HSE06 predicts that a platinum dopant on a nickel site (Pt_Ni) (6-fold site) in Ni₇CaSr₂B₂ (C2/m) (1 out of 21) (remark: doubtful: it includes the strain energy of another functional's geometry) has an energy of substitution of -2.01 eV.